formula	case	method	remark	result
amorphous In2O3	O atom (bonded to 4 In at 2.08 to 2.54 Å), defect-free, quenched sample 3	HSE06 on r2SCAN geometries	such values missed their lab check; a learned potential made the glass	¹⁷O quadrupole coupling constant (C_Q) 3.39 MHz
addition of one electron and one H⁺ to [Co(OH)2(H2O)4]⁺ to give [Co(OH)(H2O)5]⁺ in aqueous solution	-	PBE0-D3(BJ)/SMD//B3LYP-D4 with no outer waters	the same calculation in ωB97M-V/SMD missed its lab check; the method's mean absolute error on like measurements is 0.38 V	E° vs SHE 2.06 V